HSE06 predicts that the neutral point defect H_i in Hf9In2Al (space group No. 123) (24-atom cell, μ_i = μ_i(pure element)) (remark: doubtful: it includes the strain energy of another functional's geometry) has a formation energy of -0.76 eV.